DFT results

With rev-vdW-DF2, we obtain for a 2D sheet of SnGeSe2 a lattice constant a of 4.057 Å, a b-axis lattice constant of 4.438 Å, an average nearest-neighbour interatomic distance of 2.633 Å, a thickness d from the bottommost to the topmost atom of 8.431 Å and an average bond length from Se to its 3 closest atoms of 2.709 Å.